When a (101) slab of O6Sb2Zn in #136 is calculated with r2SCAN+rVV10, the surface energy per unit area is 1.66 J/m^2.

We ran PBE on a (100) slab of Cu2GaZr in #225 and found that its surface energy per unit area is 1.62 J/m^2.

When the (001) surface of CsPt2P2 in I4/mmm is calculated with r2SCAN (remark: perhaps lowered by a distortion), the surface energy per unit area is 0.33 J/m^2.

We ran PBE on a (101) slab of AlIrLa in #62 and found that its surface energy per unit area is 0.91 J/m^2.

We ran r2SCAN on a (111) slab of L12 HfPt3 and found that its surface energy per unit area is 1.93 J/m^2.

We ran r2SCAN+rVV10 on a (102) slab of Ge2Pt2Th in #129 (another cut of the same face) and found that its surface energy per unit area is 1.62 J/m^2.

We ran r2SCAN on a (2-1-10) slab of ordered W0.25Mo1.75N3 in #1 and found that its surface energy per unit area is 2.69 J/m^2.

We ran PBE on a (111) slab of fcc Rh and found that its surface energy per unit area is 2.05 J/m^2.

We ran r2SCAN+rVV10 on a (110) slab of FeSi-type GeRu and found that its surface energy per unit area is 2.12 J/m^2.

We ran r2SCAN on the (112) surface of AcCuAlSi2 in I4mm and found that its surface energy per unit area is 0.92 J/m^2.

We ran PBE on the (201) surface of La3Si2 in P4/mbm and found that its surface energy per unit area is 0.88 J/m^2.

We ran PBE on a (110) slab of cubic antiperovskite Ba3NSb in #221 and found that its surface energy per unit area is 0.35 J/m^2.